Calculated properties

HISS run on SrTiSn3 [P63/mmc], (11-20) facet, film thickness 13.8 Å finished: density of states within about 0.2 eV of the Fermi level = 0.361 states/eV per atom
PBEsol run on TiTaWAl [P4mm], (110) facet, film thickness 6.9 Å finished: density of states within about 0.2 eV of the Fermi level = 1.041 states/eV per atom